DFT results

Task: estimate the r2SCAN+rVV10 result for trigonal GePH in P3m1.
Answer: ΔE_f 0.06 eV per atom

Task: estimate the r2SCAN result for monoclinic Au5Cd in C2/m.
Answer: ΔE_f -0.10 eV per atom

Task: estimate the r2SCAN result for trigonal YZn2Al6P8 in P3m1.
Answer: ΔE_f -0.73 eV per atom

Q: What does r2SCAN give for NaBrO2 in C2/c?
A: The ΔE_f is -0.64 eV per atom.

Task: estimate the r2SCAN result for NaTl(BH4)2 in R-3m.
Answer: ΔE_f -0.22 eV per atom

Measurements on TiS2 (hexagonal, P-3m1) find a formation enthalpy of -407.1 kJ/mol (298 K).
Q: What does r2SCAN+D4 give for rhombohedral titanium(IV) sulfide in R-3m?
A: The ΔE_f is -1.50 eV per atom.

Q: What does r2SCAN give for hexagonal La2NiCuSn2 in P-6m2?
A: The ΔE_f is -0.63 eV per atom.

Task: estimate the r2SCAN+rVV10 result for CsInSe2 in I-4m2.
Answer: ΔE_f -1.11 eV per atom

Q: What does PBEsol give for tetragonal Y2ZnH2 in I4/mmm?
A: The ΔE_f is -0.62 eV per atom.

Task: estimate the r2SCAN result for cubic Li2LaIn in Fm-3m.
Answer: ΔE_f -0.41 eV per atom

Task: estimate the r2SCAN+rVV10 result for rhombohedral PtTe in R-3m.
Answer: ΔE_f -0.33 eV per atom

Q: What does r2SCAN+D4 give for tetragonal MoOBr4 in I4?
A: The ΔE_f is -0.92 eV per atom.

Q: What does r2SCAN give for rhombohedral Ba2La2MgW2O12 in R-3?
A: The ΔE_f is -3.13 eV per atom.

Task: estimate the r2SCANh result for cubic La3Zn in Pm-3m.
Answer: ΔE_f -0.07 eV per atom

Q: What does r2SCAN give for monoclinic ordered Hg0.5Zn0.5F2 in P2/c?
A: The ΔE_f is -2.08 eV per atom.

Q: What does r2SCAN+rVV10 give for orthorhombic cesium dibromoiodate(I) in Pnma?
A: The ΔE_f is -1.14 eV per atom.

Task: estimate the r2SCAN result for Na2Pt2B in P4/mbm.
Answer: ΔE_f -0.42 eV per atom

Task: estimate the r2SCAN result for tetragonal YbZnGaH in P4/nmm.
Answer: ΔE_f -0.52 eV per atom

Task: estimate the r2SCAN result for K2Ta4O11 in R-3c.
Answer: ΔE_f -3.02 eV per atom

Q: What does r2SCAN give for hexagonal TbCd3 in P6_3/mmc?
A: The ΔE_f is -0.34 eV per atom.

Task: estimate the r2SCAN result for monoclinic potassium fluoroselenite in P2_1/m.
Answer: ΔE_f -1.65 eV per atom

Task: estimate the PBEsol result for hexagonal SrPd3Ga2 in P6/mmm.
Answer: ΔE_f -0.80 eV per atom

Q: What does r2SCAN give for trigonal MoAs2Te2 in P3m1?
A: The ΔE_f is -0.18 eV per atom.

Task: estimate the r2SCAN+rVV10 result for trigonal Hg4ZrCl6 in P-31m.
Answer: ΔE_f -1.15 eV per atom